Within r²SCAN, barium peroxide in No. 14 is found to have a mean atoms-in-molecules (AIM) basin volume for Ba of 24.3 Å^3 and a mean atoms-in-molecules (AIM) basin volume for O of 14.2 Å^3.